{"formula": "monoclinic HfO2", "case": "tin substitutional on hafnium next to interstitial nitrogen, in the q = +3 charge state", "xc": "r²SCAN", "remark": "such values missed their lab check, which had only other elements", "Hf 4f XPS binding energy shift from the pristine host (initial-state approximation, one atom 3.3 Å away from the defect center) [eV]": 0.76, "Hf 4f XPS binding energy shift from the pristine host (initial-state approximation, one atom 3.5 Å away from the defect center) [eV]": 0.83, "initial-state Hf 4f BE shift vs. pristine bulk (one atom at 3.6 Å from the defect center, lower-valued of 2 distinct environments there) [eV]": 0.49, "Hf 4f BE shift vs. defect-free bulk in the initial-state approximation (single atom 3.6 Å from the defect centre, higher-valued of 2 environments at this distance) [eV]": 0.69, "Hf 4f XPS binding energy shift from the pristine host (initial-state approximation, one atom 3.7 Å away from the defect center) [eV]": 0.50}
{"formula": "ordered Hf0.5Zr0.5O2", "sg": "Pc", "case": "hafnium vacancy defect, polar orthorhombic, layer-by-layer Hf/Zr ordering on (001), defect charge -4", "xc": "r²SCAN", "remark": "such values missed their lab check, which had only other elements; the frozen core may make Hf's shifts 10 to 20% too large", "initial-state Hf 4f core-level binding-energy shift relative to the perfect crystal, averaged over 2 atoms 3.5 Å from the defect center [eV]": -0.76}